Crystal  Symmetry  Theory  Average volume per atom [Å³/atom]
SnGe₂Pb₂  R3m  PET-OMAD-S (machine-learned potential)  32